Compound	Symmetry	Theory	Modulus of rigidity (G) [GPa]	Elastic modulus [GPa]
AlCo₃Ir₄	#123	r2SCAN	120	310
BaF₅In	#14	r2SCAN	22	56